DFT results

Crystal  Space group  Case  Functional  Remark  ⁹¹Zr isotropic hyperfine coupling constant [MHz]
HfZrO$_{4}$ (hafnium zirconium oxide)  Pc  Ti–Mg defect pair (Ti$_{Hf}$–Mg$_{Hf}$), polar orthorhombic phase, Hf and Zr in alternate (001) planes, charge -1, spin 1/2, about C1 symmetry, nucleus: Zr with 7 O at 2.03 to 2.29 Å, 2.29 Å from the atom with the most spin  PBEsol on HSE06 geometries  this charge is never the stable one; the isotropic part is numerically unsure by about 3 MHz; the isotropic part lacks core polarization  7.61